1. TiIrRuCu (Pmmm): LDA DOS near E_F (about ±0.2 eV) 0.984 states/eV per atom, average Fermi velocity 3.175 10⁵ m/s
2. Ta-Nb-Mo compound TaNb2Mo3 (Cmmm, orthorhombic): GGA-PBEsol DOS near E_F (about ±0.2 eV) 0.583 states/eV per atom, shear modulus (VRH average) 88.04 GPa, Young's modulus (Voigt–Reuss–Hill average) 235.1 GPa, Poisson's ratio ν_H in the Hill approximation 0.335, polycrystalline longitudinal sound velocity 5.651 km/s, isotropic aggregate V_S 2.815 km/s
3. tantalum niobium germanide TaNbGe (Fmmm, orthorhombic), +2% [001] uniaxial strain: r²SCAN+D3(BJ)+SOC DOS near E_F (about ±0.2 eV) 0.590 states/eV per atom, E_strain 5.664 meV/atom, uniaxial tensile stress (negative in compression) 5.297 GPa
4. LaAl2Ge2 (P-3m1): HSE DOS near E_F (about ±0.2 eV) 0.314 states/eV per atom
5. palladium tin silicide Pd5SnSi (P4/mmm, tetragonal): WC DOS near E_F (about ±0.2 eV) 0.144 states/eV per atom
6. Zn-La-Ag compound ZnLaAg2 (R-3m, rhombohedral), cell parameters taken from MgLaAg2: HSE DOS near E_F (about ±0.2 eV) 0.693 states/eV per atom, average Fermi velocity 5.645 10⁵ m/s
7. Al4N3Sb (Pm): LDA DOS near E_F (about ±0.2 eV) 0.201 states/eV per atom
8. Y-Pd-Al compound YPd2Al (R-3m, rhombohedral): GGA-PBEsol DOS near E_F (about ±0.2 eV) 0.521 states/eV per atom, average Fermi velocity 6.058 10⁵ m/s, shear modulus (VRH average) 38.27 GPa, Young's modulus (Voigt–Reuss–Hill average) 101.8 GPa, elastic stiffness coefficient c11 184.1 GPa, elastic stiffness coefficient c12 96.73 GPa
9. W-Mo-Rh compound WMoRh2 (Cmmm, orthorhombic): MS2 DOS near E_F (about ±0.2 eV) 0.534 states/eV per atom
10. TiPt2Se4Te2 (P-3m1): LDA DOS near E_F (about ±0.2 eV) 0.499 states/eV per atom, largest local spin magnetic moment μ_spin 0.001 μB
11. AuSbAs2 (I-42d): WC DOS near E_F (about ±0.2 eV) 0.236 states/eV per atom
12. Zr3SSeTe4 (P3m1, trigonal): r²SCAN+rVV10 DOS near E_F (about ±0.2 eV) 0.151 states/eV per atom, shear modulus (VRH average) 20.39 GPa, Young's modulus (Voigt–Reuss–Hill average) 49.71 GPa, elastic stiffness coefficient c11 89.73 GPa, elastic stiffness coefficient c12 19.79 GPa, elastic stiffness coefficient c13 10.08 GPa
13. Y-Pd-Ag compound Y2PdAg (Amm2, orthorhombic): LDA DOS near E_F (about ±0.2 eV) 0.657 states/eV per atom, average Fermi velocity 4.217 10⁵ m/s
14. delta-AuSn, +1% [0001] uniaxial strain, lateral dimensions fixed: HSE12 DOS near E_F (about ±0.2 eV) 0.312 states/eV per atom, average Fermi velocity 11.94 10⁵ m/s, E_strain 0.957 meV/atom, uniaxial tensile stress (negative in compression) 1.471 GPa
15. barium gold oxide BaAuO2 (P63/mmc, hexagonal), +3.38% shear deformation between [0001] and [11-20]: r²SCAN DOS near E_F (about ±0.2 eV) 1.558 states/eV per atom, E_strain 0.449 meV/atom, shear stress σ_s 0.180 GPa
16. hcp titanium, +1% [11-20] uniaxial strain, lateral dimensions fixed: HSE DOS near E_F (about ±0.2 eV) 0.571 states/eV per atom, average Fermi velocity 4.186 10⁵ m/s, E_strain 1.125 meV/atom, uniaxial tensile stress (negative in compression) 1.951 GPa
17. PdAgZn (I4mm): HSE12s (remark: doubtful: it relaxed to a cell whose proportions differ from the given one's by over 8%) DOS near E_F (about ±0.2 eV) 0.289 states/eV per atom, average Fermi velocity 9.817 10⁵ m/s, shear modulus (VRH average) 29.46 GPa, Young's modulus (Voigt–Reuss–Hill average) 80.77 GPa, elastic stiffness coefficient c11 117.1 GPa, elastic stiffness coefficient c12 96.10 GPa
18. hafnium zirconium tin telluride HfZrSnTe6 (P3m1, trigonal): rev-vdW-DF2 DOS near E_F (about ±0.2 eV) 0.329 states/eV per atom
19. titanium zirconium germanide TiZrGe (I4/mmm, tetragonal), cell parameters taken from TiVGe: GGA-PBEsol DOS near E_F (about ±0.2 eV) 0.440 states/eV per atom, intraband plasma frequency ω_p (isotropic average) 4.822 eV, ab-plane unscreened plasma frequency 5.315 eV, c-axis Drude plasma frequency 3.642 eV, direction-averaged resistivity scaling figure of merit (ρ_0λ) 12.41 10⁻¹⁶ Ω m², ρλ figure of merit for basal-plane transport 10.77 10⁻¹⁶ Ω m²
20. TaMo3 (Immm), +4.5% shear strain between [010] and [001]: r²SCAN+D3(BJ)-ATM DOS near E_F (about ±0.2 eV) 0.445 states/eV per atom, average Fermi velocity 7.517 10⁵ m/s, E_strain 15.65 meV/atom, shear stress σ_s 6.967 GPa
21. Ag4CuSi (P4/mmm): HSE DOS near E_F (about ±0.2 eV) 0.263 states/eV per atom
22. Ag-Al compound AgAl5 (P-1, triclinic): AM05 DOS near E_F (about ±0.2 eV) 0.334 states/eV per atom, intraband plasma frequency ω_p (isotropic average) 8.806 eV, direction-averaged resistivity scaling figure of merit (ρ_0λ) 7.948 10⁻¹⁶ Ω m²
23. PbO2 (plumbic oxide) (I41/amd, tetragonal), (100) in-plane biaxial strain of +1.5%: GGA-PBEsol DOS near E_F (about ±0.2 eV) 0.642 states/eV per atom, E_strain 4.191 meV/atom, average in-plane normal stress (+ tensile, − compressive) 2.624 GPa
24. BaRu2C2 (I4/mmm), on the lattice of BaFe2C2: LDA DOS near E_F (about ±0.2 eV) 0.686 states/eV per atom
25. L12 FePd3, (110) in-plane biaxial strain of +4.5%: HSE DOS near E_F (about ±0.2 eV) 0.357 states/eV per atom, near-E_F spin polarization -34.38 %, largest local spin magnetic moment μ_spin 3.882 μB, E_strain 48.61 meV/atom, average in-plane normal stress (+ tensile, − compressive) 11.59 GPa; vs lab value: unstrained FePd3 (ordered, Pm-3m): ordered moment 3.1 μB (for Fe)
26. Rh-Ni compound Rh3Ni (P-6m2, hexagonal): LDA (remark: not the ground state; doubtful) DOS near E_F (about ±0.2 eV) 1.744 states/eV per atom, average Fermi velocity 2.906 10⁵ m/s
27. zinc thallium fluoride ZnTlF6 (P-1, triclinic), cell parameters taken from HgTlF6: r²SCAN+D3(BJ)+SOC DOS near E_F (about ±0.2 eV) 0.556 states/eV per atom
28. CdI2-type titanium(IV) telluride, +1.5% [1-100] uniaxial strain, lateral dimensions fixed: rVV10 DOS near E_F (about ±0.2 eV) 0.529 states/eV per atom, average Fermi velocity 3.542 10⁵ m/s, E_strain 1.366 meV/atom, uniaxial tensile stress (negative in compression) 1.085 GPa
29. TiWIrAl3 (Amm2): r²SCAN DOS near E_F (about ±0.2 eV) 0.544 states/eV per atom, intraband plasma frequency ω_p (isotropic average) 3.180 eV, direction-averaged resistivity scaling figure of merit (ρ_0λ) 19.07 10⁻¹⁶ Ω m²
30. barium copper phosphide BaCuP (P63/mmc, hexagonal): EV93 DOS near E_F (about ±0.2 eV) 0.117 states/eV per atom
31. La-Nb-Ru compound LaNb2Ru3 (P4/mmm, tetragonal), (100) in-plane biaxial strain of +0.8%: GGA-PBEsol DOS near E_F (about ±0.2 eV) 0.693 states/eV per atom, E_strain 2.378 meV/atom, average in-plane normal stress (+ tensile, − compressive) 2.703 GPa
32. Nb-Pt compound Nb2Pt (I4/mcm, tetragonal), at p = 3 GPa: r²SCAN+SOC DOS near E_F (about ±0.2 eV) 0.836 states/eV per atom